Q: What does DD-RSH-CAM give for the point defect Nb_{B} in zinc-blende boron monophosphide (space group F-43m)?
A: The nearest-neighbour Nb–P distance, charge state +2 is 2.24 Å, the niobium displacement from the lattice site in the +2 charge state is 0.87 Å, the nearest-neighbour Nb–P distance, charge state +1 is 2.24 Å, the niobium displacement from the lattice site in the +1 charge state is 0.98 Å, the nearest-neighbour Nb–P distance, charge state 0 is 2.25 Å and the niobium displacement from the lattice site in the 0 charge state is 0.19 Å.